Relaxed structures from a DFT study of the reaction O-H* + O-Ti(OiPr)3* → (O)2Ti(OiPr)2* + iPrOH (later ligand exchange; following O-H* + Ti(OiPr)4 → O-Ti(OiPr)3* + iPrOH; the grafted Ti is bonded to two O of the surface) on hydroxylated monoclinic HfO2(-111), with 2.3 terminal OH and 2.3 bridging OH per nm²

They can include metastable forms and reference structures, such as a clean host or a free molecule. Learned potentials proposed many of the starting structures, and made any amorphous part.

A slab (C6H24Hf36O80Ti), relaxed in r2SCAN+rVV10 with the first 45 atoms held:
147
Lattice="11.8704 0 0 -4.9449 11.0328 0 0 0 30" pbc="T T F"
H 5.751 0.775 6.004
H 0.148 4.439 6
H 6.411 8.122 6.001
O 6.536 0.742 6.556
O 0.933 4.409 6.553
O 7.196 8.091 6.554
H 7.313 2.317 6.789
H 1.708 5.995 6.787
H -3.897 9.674 6.787
O 7.827 3.063 7.194
O 2.221 6.74 7.193
O -3.384 10.418 7.194
O 10.59 0.437 7.717
O 4.985 4.115 7.717
O -0.62 7.793 7.717
O 4.18 0.523 7.891
O -1.425 4.201 7.891
O 4.84 7.878 7.891
O 1.743 1.992 8.309
Hf 9.5 2.307 8.263
O 8.008 5.67 8.308
Hf 3.895 5.984 8.263
O 2.403 9.348 8.307
Hf -1.71 9.662 8.263
Hf 6.26 0.164 8.485
O 8.253 0.694 8.528
Hf 3.756 2.563 8.468
Hf 0.655 3.841 8.484
O 2.648 4.372 8.528
Hf -1.849 6.241 8.467
Hf 6.92 7.519 8.484
O -2.957 8.05 8.527
Hf 4.416 9.918 8.467
Hf 0.508 0.409 8.787
Hf 6.774 4.087 8.787
Hf 1.168 7.764 8.787
O 5.817 2.116 9.188
O 0.213 5.793 9.187
O 6.478 9.47 9.187
O -0.556 2.245 9.378
O 5.71 5.923 9.378
O 0.104 9.6 9.378
O 8.502 3.201 9.728
O 2.897 6.879 9.728
O -2.708 10.556 9.728
O 3.693 2.767 10.434
O -1.905 6.455 10.437
O 4.367 10.123 10.435
O 6.616 0.145 10.785
O 1.003 3.834 10.792
O 7.283 7.516 10.798
O 0.208 0.297 10.942
O 6.46 3.97 10.934
O 0.87 7.654 10.946
Hf 5.488 1.979 11.295
Hf -0.132 5.671 11.324
Hf 6.16 9.329 11.298
Hf -0.268 2.282 11.546
Hf 5.995 5.963 11.523
Hf 0.398 9.63 11.547
O 4.222 0.416 11.609
O -1.385 4.083 11.609
O 4.883 7.77 11.601
O 9.628 1.673 11.673
Hf 8.514 3.482 11.738
O 4.014 5.357 11.667
O -1.579 9.044 11.695
Hf -2.698 10.861 11.75
Hf 2.909 7.166 11.76
Hf 8.365 0.108 11.985
Hf 2.745 3.8 11.984
Hf -2.815 7.463 12.02
O 8.02 5.466 12.316
O 1.751 1.812 12.351
O 2.453 9.139 12.359
O 7.239 1.944 12.5
O 1.623 5.63 12.533
O -3.963 9.307 12.534
O 4.529 3 12.844
O -1.07 6.647 12.881
O 5.22 10.359 12.853
O -0.295 2.54 13.597
O 5.95 6.212 13.558
O 0.433 9.931 13.558
O 8.818 3.515 13.905
O -2.428 10.941 13.902
O 3.221 7.194 13.95
O 2.405 3.666 14.092
O -3.179 7.319 14.121
O 3.098 11.007 14.09
Hf 7.679 5.31 14.426
Hf 1.464 1.693 14.518
Hf 2.15 9.035 14.514
O 5.6 1.4 14.724
O 6.256 8.742 14.744
Hf 7.588 1.916 14.797
Hf 4.481 3.208 14.807
O -0.074 5.08 14.85
Hf 1.973 5.608 14.818
Hf -3.614 9.301 14.769
Hf 5.157 10.552 14.819
O 0.246 0.087 15.044
O 6.49 3.739 14.962
Hf -1.115 6.92 14.958
O 0.907 7.459 15.004
Hf -0.597 10.845 15
Hf -1.279 3.445 15.061
Hf 5.054 7.116 15.081
O -1.526 8.999 15.238
O 9.658 1.561 15.43
O 4.057 5.233 15.433
O 3.262 1.675 15.579
O 3.934 9.016 15.6
O 9.311 5.325 15.681
O 6.789 6.328 16.031
O 0.409 2.703 16.12
O 1.067 10.072 16.093
H 0.92 3.455 16.517
H 1.576 10.821 16.5
O 7.288 1.351 16.731
O 1.723 5.013 16.75
O -3.77 8.586 16.696
Ti 8.345 6.887 17.05
O -1.518 6.999 17.096
H 2.542 4.945 17.247
H 8.083 1.307 17.269
H 0.215 8.034 17.44
H -1.67 9.629 17.795
C -0.664 7.723 18.015
H 5.437 7.831 18.15
H 5.25 6.06 18.274
C -1.329 8.961 18.585
H 0.246 5.883 18.654
O 7.805 6.562 18.723
C 5.42 6.979 18.839
C -0.245 6.748 19.1
H -2.194 8.695 19.195
H -0.613 9.493 19.214
H 4.591 7.125 19.534
C 6.738 6.904 19.599
H 7.164 9.012 19.58
H -1.122 6.417 19.662
H 0.449 7.229 19.793
H 6.677 6.09 20.331
C 7.059 8.206 20.31
H 7.991 8.118 20.87
H 6.26 8.466 21.007

A slab (C6H24Hf36O80Ti), relaxed in r2SCAN+rVV10 with the first 45 atoms held:
147
Lattice="11.8704 0 0 -4.9449 11.0328 0 0 0 30" pbc="T T F"
H 5.751 0.775 6.004
H 0.148 4.439 6
H 6.411 8.122 6.001
O 6.536 0.742 6.556
O 0.933 4.409 6.553
O 7.196 8.091 6.554
H 7.313 2.317 6.789
H 1.708 5.995 6.787
H -3.897 9.674 6.787
O 7.827 3.063 7.194
O 2.221 6.74 7.193
O -3.384 10.418 7.194
O 10.59 0.437 7.717
O 4.985 4.115 7.717
O -0.62 7.793 7.717
O 4.18 0.523 7.891
O -1.425 4.201 7.891
O 4.84 7.878 7.891
O 1.743 1.992 8.309
Hf 9.5 2.307 8.263
O 8.008 5.67 8.308
Hf 3.895 5.984 8.263
O 2.403 9.348 8.307
Hf -1.71 9.662 8.263
Hf 6.26 0.164 8.485
O 8.253 0.694 8.528
Hf 3.756 2.563 8.468
Hf 0.655 3.841 8.484
O 2.648 4.372 8.528
Hf -1.849 6.241 8.467
Hf 6.92 7.519 8.484
O -2.957 8.05 8.527
Hf 4.416 9.918 8.467
Hf 0.508 0.409 8.787
Hf 6.774 4.087 8.787
Hf 1.168 7.764 8.787
O 5.817 2.116 9.188
O 0.213 5.793 9.187
O 6.478 9.47 9.187
O -0.556 2.245 9.378
O 5.71 5.923 9.378
O 0.104 9.6 9.378
O 8.502 3.201 9.728
O 2.897 6.879 9.728
O -2.708 10.556 9.728
O 3.694 2.766 10.434
O -1.906 6.454 10.437
O 4.367 10.124 10.436
O 6.616 0.146 10.786
O 1.003 3.834 10.791
O 7.283 7.515 10.796
O 0.207 0.296 10.941
O 6.46 3.97 10.934
O 0.87 7.654 10.946
Hf 5.488 1.979 11.296
Hf -0.131 5.671 11.323
Hf 6.16 9.328 11.298
Hf -0.268 2.281 11.545
Hf 5.995 5.963 11.521
Hf 0.398 9.631 11.546
O 4.222 0.416 11.61
O -1.385 4.083 11.612
O 4.883 7.77 11.6
O 9.628 1.674 11.675
Hf 8.515 3.483 11.739
O 4.013 5.357 11.667
O -1.579 9.044 11.694
Hf 2.909 7.166 11.76
Hf -2.698 10.86 11.75
Hf 8.365 0.109 11.986
Hf 2.745 3.799 11.983
Hf -2.815 7.463 12.02
O 8.018 5.466 12.318
O 1.75 1.811 12.351
O 2.453 9.14 12.358
O 7.24 1.946 12.502
O 1.622 5.629 12.533
O -3.963 9.306 12.533
O 4.528 3 12.844
O -1.069 6.65 12.879
O 5.221 10.359 12.854
O -0.296 2.535 13.598
O 5.949 6.213 13.555
O 0.433 9.93 13.557
O 8.819 3.521 13.911
O 3.217 7.194 13.947
O -2.428 10.94 13.903
O 2.402 3.664 14.091
O -3.18 7.319 14.121
O 3.098 11.007 14.09
Hf 7.671 5.312 14.429
Hf 1.465 1.691 14.518
Hf 2.151 9.035 14.512
O 5.6 1.4 14.723
O 6.258 8.742 14.743
Hf 7.587 1.917 14.797
Hf 4.479 3.208 14.807
O -0.08 5.079 14.849
Hf 1.972 5.606 14.816
Hf -3.614 9.297 14.775
Hf 5.158 10.551 14.819
O 0.247 0.085 15.049
O 6.487 3.739 14.96
Hf -1.11 6.926 14.955
O 0.908 7.458 15.003
Hf -0.597 10.846 15
Hf -1.276 3.44 15.06
Hf 5.054 7.117 15.077
O -1.524 9 15.238
O 9.658 1.56 15.43
O 4.053 5.233 15.428
O 3.262 1.675 15.579
O 3.935 9.014 15.598
O 9.297 5.338 15.693
O 6.771 6.326 16.042
O 0.41 2.701 16.119
O 1.067 10.072 16.092
H 0.921 3.455 16.516
H 1.576 10.82 16.501
O 7.287 1.355 16.731
O 1.722 5.005 16.746
O -3.76 8.563 16.695
Ti 8.37 6.862 17.036
O -1.492 6.998 17.087
H 2.539 4.936 17.247
H 8.08 1.313 17.272
H 0.216 8.06 17.465
H -1.69 9.622 17.821
C -0.662 7.724 18.026
H 5.328 6.139 18.378
C -1.357 8.943 18.604
H 0.272 5.892 18.651
O 7.903 6.529 18.729
C -0.24 6.742 19.103
H -2.233 8.654 19.191
H 6.657 8.041 19.325
H -0.662 9.472 19.26
C 5.641 6.146 19.424
H -1.118 6.387 19.648
C 6.883 7.002 19.604
H 5.851 5.115 19.718
H 0.436 7.226 19.812
H 4.821 6.526 20.036
C 7.414 6.965 21.025
H 8.313 7.575 21.116
H 7.661 5.939 21.304
H 6.664 7.345 21.721

A slab (C6H24Hf36O80Ti), relaxed in r2SCAN+rVV10 with the first 45 atoms held:
147
Lattice="11.8704 0 0 -4.9449 11.0328 0 0 0 30" pbc="T T F"
H 5.751 0.775 6.004
H 0.148 4.439 6
H 6.411 8.122 6.001
O 6.536 0.742 6.556
O 0.933 4.409 6.553
O 7.196 8.091 6.554
H 7.313 2.317 6.789
H 1.708 5.995 6.787
H -3.897 9.674 6.787
O 7.827 3.063 7.194
O 2.221 6.74 7.193
O -3.384 10.418 7.194
O 10.59 0.437 7.717
O 4.985 4.115 7.717
O -0.62 7.793 7.717
O 4.18 0.523 7.891
O -1.425 4.201 7.891
O 4.84 7.878 7.891
O 1.743 1.992 8.309
Hf 9.5 2.307 8.263
O 8.008 5.67 8.308
Hf 3.895 5.984 8.263
O 2.403 9.348 8.307
Hf -1.71 9.662 8.263
Hf 6.26 0.164 8.485
O 8.253 0.694 8.528
Hf 3.756 2.563 8.468
Hf 0.655 3.841 8.484
O 2.648 4.372 8.528
Hf -1.849 6.241 8.467
Hf 6.92 7.519 8.484
O -2.957 8.05 8.527
Hf 4.416 9.918 8.467
Hf 0.508 0.409 8.787
Hf 6.774 4.087 8.787
Hf 1.168 7.764 8.787
O 5.817 2.116 9.188
O 0.213 5.793 9.187
O 6.478 9.47 9.187
O -0.556 2.245 9.378
O 5.71 5.923 9.378
O 0.104 9.6 9.378
O 8.502 3.201 9.728
O 2.897 6.879 9.728
O -2.708 10.556 9.728
O 3.694 2.766 10.434
O -1.906 6.454 10.437
O 4.368 10.126 10.436
O 6.617 0.147 10.787
O 1.003 3.833 10.791
O 7.283 7.515 10.796
O 0.207 0.296 10.941
O 6.46 3.97 10.933
O 0.871 7.655 10.946
Hf 5.489 1.978 11.296
Hf -0.133 5.672 11.323
Hf 6.161 9.328 11.299
Hf -0.267 2.28 11.543
Hf 5.994 5.964 11.518
Hf 0.399 9.632 11.547
O 4.222 0.416 11.61
O -1.384 4.082 11.614
O 4.882 7.77 11.598
O 9.628 1.674 11.676
Hf 8.515 3.483 11.738
O 4.012 5.356 11.666
O -1.578 9.044 11.694
Hf 2.908 7.165 11.76
Hf -2.699 10.858 11.752
Hf 8.366 0.109 11.987
Hf 2.745 3.798 11.982
Hf -2.815 7.466 12.021
O 8.017 5.467 12.315
O 1.75 1.809 12.35
O 2.455 9.141 12.358
O 7.24 1.947 12.503
O 1.621 5.628 12.533
O -3.963 9.306 12.532
O 4.528 2.999 12.845
O -1.07 6.651 12.878
O 5.221 10.358 12.855
O -0.296 2.529 13.598
O 5.947 6.215 13.553
O 0.435 9.934 13.557
O 8.819 3.525 13.913
O 3.217 7.193 13.946
O -2.427 10.938 13.905
O 2.4 3.661 14.089
O -3.18 7.319 14.122
O 3.099 11.009 14.093
Hf 7.666 5.314 14.421
Hf 1.467 1.687 14.519
Hf 2.153 9.036 14.511
O 5.602 1.402 14.73
O 6.259 8.74 14.747
Hf 7.589 1.919 14.8
Hf 4.478 3.209 14.807
O -0.086 5.078 14.85
Hf 1.97 5.604 14.812
Hf -3.613 9.294 14.791
Hf 5.16 10.549 14.821
O 6.486 3.74 14.961
Hf -1.107 6.932 14.957
O 0.911 7.458 15.001
Hf -0.595 10.847 15.001
O 0.248 0.083 15.052
Hf -1.272 3.433 15.056
Hf 5.052 7.117 15.079
O -1.515 9.001 15.238
O 9.658 1.559 15.431
O 4.05 5.231 15.425
O 3.263 1.675 15.58
O 3.934 9.013 15.595
O 9.278 5.347 15.704
O 6.764 6.317 16.036
O 0.41 2.699 16.118
O 1.072 10.075 16.092
H 0.922 3.454 16.514
H 1.578 10.819 16.507
O 7.294 1.386 16.744
O 1.719 4.993 16.739
O -3.741 8.552 16.7
Ti 8.375 6.835 17.016
O -1.478 6.988 17.079
H 2.534 4.924 17.244
H 8.097 1.329 17.269
H 0.206 8.092 17.455
H -1.732 9.601 17.857
H 7.219 4.538 17.971
C -0.658 7.724 18.019
H 0.307 5.896 18.613
C -1.382 8.912 18.624
O 7.936 6.343 18.693
H 9.514 4.201 18.864
C 7.506 4.994 18.933
C -0.196 6.743 19.08
H -2.249 8.591 19.207
H -0.698 9.441 19.292
H 5.491 5.628 19.356
C 8.65 4.198 19.532
H 8.343 3.164 19.702
H -1.054 6.385 19.655
C 6.281 5.04 19.826
H 0.499 7.231 19.768
H 5.905 4.032 20.009
H 8.957 4.632 20.486
H 6.533 5.502 20.782

A slab (C6H24Hf36O80Ti), relaxed in r2SCAN+rVV10 with the first 45 atoms held:
147
Lattice="11.8704 0 0 -4.9449 11.0328 0 0 0 30" pbc="T T F"
H 5.751 0.775 6.004
H 0.148 4.439 6
H 6.411 8.122 6.001
O 6.536 0.742 6.556
O 0.933 4.409 6.553
O 7.196 8.091 6.554
H 7.313 2.317 6.789
H 1.708 5.995 6.787
H -3.897 9.674 6.787
O 7.827 3.063 7.194
O 2.221 6.74 7.193
O -3.384 10.418 7.194
O 10.59 0.437 7.717
O 4.985 4.115 7.717
O -0.62 7.793 7.717
O 4.18 0.523 7.891
O -1.425 4.201 7.891
O 4.84 7.878 7.891
O 1.743 1.992 8.309
Hf 9.5 2.307 8.263
O 8.008 5.67 8.308
Hf 3.895 5.984 8.263
O 2.403 9.348 8.307
Hf -1.71 9.662 8.263
Hf 6.26 0.164 8.485
O 8.253 0.694 8.528
Hf 3.756 2.563 8.468
Hf 0.655 3.841 8.484
O 2.648 4.372 8.528
Hf -1.849 6.241 8.467
Hf 6.92 7.519 8.484
O -2.957 8.05 8.527
Hf 4.416 9.918 8.467
Hf 0.508 0.409 8.787
Hf 6.774 4.087 8.787
Hf 1.168 7.764 8.787
O 5.817 2.116 9.188
O 0.213 5.793 9.187
O 6.478 9.47 9.187
O -0.556 2.245 9.378
O 5.71 5.923 9.378
O 0.104 9.6 9.378
O 8.502 3.201 9.728
O 2.897 6.879 9.728
O -2.708 10.556 9.728
O 3.694 2.766 10.434
O -1.906 6.454 10.437
O 4.367 10.124 10.436
O 6.616 0.146 10.786
O 1.003 3.834 10.791
O 7.283 7.515 10.797
O 0.207 0.296 10.942
O 6.46 3.97 10.934
O 0.87 7.655 10.946
Hf 5.488 1.978 11.296
Hf -0.132 5.671 11.322
Hf 6.16 9.329 11.299
Hf -0.268 2.282 11.545
Hf 5.995 5.963 11.521
Hf 0.398 9.631 11.546
O 4.222 0.416 11.61
O -1.385 4.083 11.612
O 4.883 7.77 11.601
O 9.628 1.674 11.675
Hf 8.514 3.483 11.739
O 4.014 5.357 11.668
O -1.579 9.044 11.694
Hf -2.698 10.859 11.75
Hf 2.909 7.166 11.76
Hf 8.365 0.109 11.985
Hf 2.745 3.799 11.983
Hf -2.815 7.463 12.02
O 8.018 5.466 12.318
O 1.751 1.811 12.351
O 2.453 9.14 12.358
O 7.24 1.946 12.502
O 1.623 5.629 12.533
O -3.963 9.306 12.534
O 4.529 3 12.845
O -1.069 6.65 12.879
O 5.221 10.359 12.854
O -0.296 2.535 13.598
O 5.95 6.214 13.556
O 0.433 9.931 13.557
O 8.819 3.521 13.91
O 3.218 7.194 13.948
O -2.429 10.94 13.903
O 2.403 3.664 14.091
O -3.179 7.319 14.121
O 3.099 11.007 14.09
Hf 7.671 5.312 14.43
Hf 1.465 1.691 14.518
Hf 2.151 9.036 14.512
O 5.6 1.401 14.724
O 6.258 8.742 14.745
Hf 7.588 1.917 14.797
Hf 4.48 3.208 14.807
O -0.079 5.079 14.848
Hf 1.973 5.606 14.815
Hf -3.613 9.297 14.776
Hf 5.158 10.551 14.82
O 0.247 0.085 15.05
O 6.487 3.739 14.961
Hf -1.109 6.926 14.954
O 0.909 7.459 15.003
Hf -0.596 10.846 14.999
Hf -1.276 3.441 15.06
Hf 5.054 7.117 15.077
O -1.523 9.001 15.237
O 9.658 1.56 15.43
O 4.053 5.234 15.429
O 3.262 1.675 15.579
O 3.934 9.015 15.598
O 9.298 5.337 15.692
O 6.772 6.325 16.044
O 0.409 2.702 16.119
O 1.067 10.073 16.091
H 0.921 3.456 16.516
H 1.576 10.822 16.499
O 7.287 1.352 16.73
O 1.722 5.006 16.745
O -3.758 8.562 16.697
Ti 8.372 6.86 17.036
O -1.49 6.998 17.084
H 2.54 4.935 17.245
H 8.082 1.308 17.27
H 0.223 8.051 17.466
H -1.684 9.618 17.82
C -0.659 7.719 18.025
H 5.343 6.068 18.433
C -1.349 8.94 18.604
H 0.265 5.882 18.65
O 7.923 6.506 18.728
C -0.244 6.734 19.102
H -2.224 8.655 19.194
H -0.65 9.468 19.255
H 6.652 7.939 19.448
C 5.7 6.009 19.463
H -1.125 6.383 19.645
H 5.958 4.968 19.671
C 6.92 6.895 19.657
H 0.434 7.213 19.812
H 4.895 6.313 20.135
C 7.498 6.792 21.057
H 8.374 7.432 21.158
H 7.795 5.761 21.261
H 6.757 7.095 21.798

A slab (C6H24Hf36O80Ti), relaxed in r2SCAN+rVV10 with the first 45 atoms held:
147
Lattice="11.8704 0 0 -4.9449 11.0328 0 0 0 30" pbc="T T F"
H 5.751 0.775 6.004
H 0.148 4.439 6
H 6.411 8.122 6.001
O 6.536 0.742 6.556
O 0.933 4.409 6.553
O 7.196 8.091 6.554
H 7.313 2.317 6.789
H 1.708 5.995 6.787
H -3.897 9.674 6.787
O 7.827 3.063 7.194
O 2.221 6.74 7.193
O -3.384 10.418 7.194
O 10.59 0.437 7.717
O 4.985 4.115 7.717
O -0.62 7.793 7.717
O 4.18 0.523 7.891
O -1.425 4.201 7.891
O 4.84 7.878 7.891
O 1.743 1.992 8.309
Hf 9.5 2.307 8.263
O 8.008 5.67 8.308
Hf 3.895 5.984 8.263
O 2.403 9.348 8.307
Hf -1.71 9.662 8.263
Hf 6.26 0.164 8.485
O 8.253 0.694 8.528
Hf 3.756 2.563 8.468
Hf 0.655 3.841 8.484
O 2.648 4.372 8.528
Hf -1.849 6.241 8.467
Hf 6.92 7.519 8.484
O -2.957 8.05 8.527
Hf 4.416 9.918 8.467
Hf 0.508 0.409 8.787
Hf 6.774 4.087 8.787
Hf 1.168 7.764 8.787
O 5.817 2.116 9.188
O 0.213 5.793 9.187
O 6.478 9.47 9.187
O -0.556 2.245 9.378
O 5.71 5.923 9.378
O 0.104 9.6 9.378
O 8.502 3.201 9.728
O 2.897 6.879 9.728
O -2.708 10.556 9.728
O 3.702 2.777 10.423
O -1.904 6.454 10.44
O 4.364 10.136 10.435
O 6.614 0.146 10.782
O 1.008 3.823 10.781
O 7.29 7.518 10.805
O 0.212 0.29 10.946
O 6.471 3.985 10.938
O 0.859 7.659 10.948
Hf 5.5 1.977 11.283
Hf -0.114 5.65 11.298
Hf 6.142 9.336 11.286
Hf -0.27 2.27 11.543
Hf 5.996 5.967 11.538
O 4.22 0.413 11.573
O -1.38 4.077 11.596
O 4.875 7.776 11.574
Hf 0.399 9.639 11.579
O 9.63 1.666 11.683
Hf 8.513 3.477 11.746
O 4.028 5.37 11.703
O -1.586 9.028 11.721
Hf 2.894 7.203 11.767
Hf -2.671 10.858 11.753
Hf 8.342 0.111 12.004
Hf 2.759 3.808 11.957
Hf -2.821 7.447 12.012
O 1.784 1.793 12.345
O 8.047 5.466 12.358
O 2.417 9.175 12.363
O 7.228 1.946 12.485
O 1.624 5.637 12.498
O -3.977 9.309 12.546
O 4.529 2.966 12.825
O -1.071 6.606 12.877
O 5.198 10.324 12.857
O -0.261 2.528 13.575
O 6.022 6.324 13.554
O 0.362 9.98 13.592
O 8.842 3.476 13.891
O 3.211 7.19 13.91
O 2.434 3.694 14.045
O -2.371 10.903 13.969
O 8.042 0.034 14.119
O -3.143 7.34 14.149
Hf 1.515 1.693 14.49
Hf 7.753 5.367 14.473
Hf 2.039 9.111 14.609
Hf -3.676 9.346 14.676
Hf 7.64 2.004 14.841
Hf 4.5 3.289 14.767
O 6.486 3.856 14.786
O 0.02 5 14.794
Hf 2.011 5.614 14.78
O 6.28 8.769 14.831
Hf 5.124 10.564 14.815
O 5.657 1.509 14.873
Hf -1.07 6.72 14.887
O 0.239 0.112 14.965
Hf 4.982 7.165 15.016
O 0.892 7.402 14.986
Hf -1.254 3.382 15.061
Hf -0.458 10.973 15.194
O 9.708 1.512 15.437
O 4.084 5.281 15.412
O -1.506 8.907 15.353
O 9.519 5.203 15.547
O 3.284 1.792 15.551
O 3.932 9.008 15.57
O 1.084 10.045 16.041
O 0.462 2.672 16.119
O 6.69 6.369 16.107
H 0.995 3.434 16.473
H 7.203 7.082 16.517
O 1.787 4.967 16.714
O 7.581 2.399 16.799
O -3.629 8.912 16.797
Ti -1.921 8.887 17.086
H 2.62 4.922 17.191
O -1.272 7.114 17.246
H 8.245 1.961 17.336
O -1.314 10.659 17.325
H 2.827 1.437 17.817
H 5.331 1.613 17.825
H 9.205 5.72 17.82
H -0.361 4.72 17.866
C 3.433 0.668 18.304
C -1.822 6.253 18.269
C 4.784 1.231 18.69
C -0.768 5.268 18.715
H -3.114 7.806 19.098
H 5.401 0.456 19.15
H 0.072 5.787 19.182
H -3.23 10.699 19.152
H 4.658 2.05 19.402
H -1.196 4.561 19.429
C -2.31 7.128 19.415
C 2.672 0.082 19.479
H -1.478 7.703 19.836
H -1.681 10.333 19.968
H 2.464 0.852 20.223
H -2.73 6.521 20.218
